Computed values

At the HSE06 level, NaGdI4 (space group P2/m) shows a theoretical bandgap of 3.4 eV.